Computed values

HSE06 hybrid DFT predicts that wurtzite aluminum phosphide (space group P63mc, No. 186) (remark: doubtful: it includes the strain energy of another functional's geometry) has an energy relative to the zinc blende structure of 4.45 meV/atom.
GFN1-xTB (tight binding) predicts that rock-salt AlAs (space group Fm-3m) has an energy relative to the zinc blende structure of -87.63 meV/atom.